Task: estimate the PET-MAD-S 1.6 (machine-learned potential) result for a neutral scandium antisite on the hafnium site in monoclinic Sc$_{2}$HfTaC$_{4}$ (#10) (32-atom host supercell, chemical potentials taken from the elemental phases).
Answer: defect formation energy 1.57 eV